Calculated properties

| Compound | Space group | Case | measured | Functional | Remark | Result |
|---|---|---|---|---|---|---|
| NaLaTiO4 | P4/nmm | (100) surface, 9.4 Å film | - | PBEsol | - | ionization energy 4.80 eV |
| PtY5Se4 (100) surface | I4/mmm | 6.0 Å thick | - | PBEsol | - | work function 3.10 eV |
| BaCs2I4 | C2/m | v_Cs^{0} defect, calculated in a cell of 28 atoms | - | PBEsol+D3(BJ) | doubtful | net spin moment of the cell 0.472 μB; largest spin moment on one atom 0.123 μB |
| AgSc3Mg2 | P4/mmm | - | - | r2SCAN | - | bulk modulus 60 GPa |
| MnFe2Co | Pmm2 | (110) surface, 10.2 Å film | - | HSE06 | doubtful | spin polarisation near the Fermi level -6.33 % |
| InLa2Ge (010) surface | Amm2 | 4.6 Å thick | - | PBEsol | - | calculated band gap 0.00 eV |
| Sn | Cmcm | - | Sn (white): Debye temperature = 200 K (low temperature limit) | GFN1-xTB (tight binding) | - | elastic Debye temperature 159.5 K |
| Al5Ga3P2As6 | R3m | Be_Al defect (site 4 of 5), sublattice concentration 1/15 | - | PBEsol | - | substitution energy 1.08 eV |
| Mg3Ta2TiOs6 | Cmmm | - | - | PBEsol | - | volume 15.1 Å³/atom |
| GaPdRh | I4mm | - | - | r2SCAN | - | calculated band gap 0.00 eV |
| Rb2TeSe2 (110) surface | Cmc21 | 12.7 Å thick | - | PBEsol | - | surface energy 0.23 J/m2 |
| CdAg2SiSe2Te2 (110) surface | Fmm2 | 9.1 Å thick | - | SevenNet-0 (machine-learned potential) | - | surface energy 0.26 J/m2 |
| WMoNb2S6Se2 | P1 | - | - | rev-vdW-DF2 | - | volume 19.0 Å³/atom |
| ZnCdMgS3 (10-10) surface | P63mc | 6.9 Å thick | - | HSE06 | - | surface energy 0.71 J/m2 |
| GaPdMg | - | film with its surfaces parallel to the (10-10) planes, ca. 8 Å thick, in the ordered crystal's own setting, outermost Ga sites occupied by In | - | BLYP | - | density of states within about 0.2 eV of the Fermi level 0.435 states/eV per atom |
| MgPb2Sn2S5 | R3m | (11-20) surface, 8.0 Å film | - | r2SCAN+SOC | - | ionization energy 4.84 eV |
| CdNa2Br4 | Cmmm | v_Na^{0} defect, calculated in a cell of 28 atoms | - | r2SCAN | - | mean outward shift of the defect site's first shell of neighbours 0.030 Å; largest shift of a host atom 0.100 Å |
| AlLiRb2H6 | Fm-3m | Cs_Rb defect, sublattice concentration 1/8 | - | LDA | - | substitution energy 0.14 eV |
| Pd3S | Cmcm | Bi substituting for Pd (9-fold site), 1 in 24 | - | HSE06 | - | density of states within about 0.4 eV of the Fermi level 0.344 states/eV per atom |
| SnGaPt2Ca (100) surface | P4/nmm | 8.5 Å thick | - | r2SCAN+SOC | doubtful: it includes the strain energy of another functional's geometry | surface energy 0.95 J/m2 |
| AlAg2KF6 | R-3 | Cs_K defect, sublattice concentration 1/4 | - | BEEF-vdW | doubtful: it includes the strain energy of another functional's geometry | substitution energy 0.39 eV |
| YZnSn2 | P4/nmm | - | - | HSEsol | - | calculated band gap 0.00 eV |
| Zn2HgO3 | Fdd2 | Ga_Zn defect (site 1 of 3), sublattice concentration 1/8 | - | PBEsol | - | substitution energy -1.26 eV |
| Pd5AuIn6 | P2/m | neutral Pd vacancy (site 2 of 3), 24-atom cell | - | r2SCAN+SOC | - | density of states within about 0.4 eV of the Fermi level 0.322 states/eV per atom |
| AlCo2Si2 | P-3m1 | In_Si defect, sublattice concentration 1/18 | - | HSE06 | doubtful: it includes the strain energy of another functional's geometry | substitution energy 2.02 eV |
| VRbCl6 (010) surface | C2/m | 13.8 Å thick | - | r2SCAN | - | ionization energy 7.50 eV |
| Ge2OF4 | Cc | - | - | r2SCAN+rVV10 | - | lattice constant a 5.448 Å; lattice constant b 18.88 Å; lattice constant c 5.147 Å |
| Ru2MnNb | C2/m | - | - | r2SCAN | - | calculated band gap 0.00 eV |
| L12 InPt3 | - | - | - | MACE-MPA-0 (machine-learned potential) | - | formation energy -0.38 eV/atom |
| D019 Co3Mo | P63/mmc | As_Mo defect, sublattice concentration 1/6 | - | PBEsol+DMFT | - | largest lasting moment of a d shell in the paramagnet 0.282 μB; largest instantaneous moment of a d shell 1.775 μB |
| PtTe | R-3m | Ir_Pt defect, sublattice concentration 1/14 | - | optB88-vdW | - | density of states within about 0.4 eV of the Fermi level 0.479 states/eV per atom |
| Ga2B5N6P | R3m | C_N defect (site 1 of 6), 4.17% C doping | - | HSE06 | - | density of states within about 0.4 eV of the Fermi level 0.016 states/eV per atom |